crystal & case & functional & remark & result \\
\hline
originally adsorbate-free diamond(100) with rows of non-buckled dimers in 2×1 order, with 11.9 Cl nm⁻² added by adsorption & A = 1.01 nm² per surface cell & r2SCAN+rVV10 & r2SCAN+rVV10's magnetism here may be an artefact & ⟨q_Bader⟩, added Cl, CN_C = 1 -0.19 e; mean Cl-C bond distance for added Cl coordinated to 1 C 1.762 angstrom \\
individual V atom on a free-standing 1H-MoSe2 monolayer in which O occupies one Se site of the upper Se plane & initial adsorption site, atom arriving from below & r2SCAN+rVV10 & this method missed its lab check & Δz from the sheet mid-plane (positive upward) -2.97 angstrom \\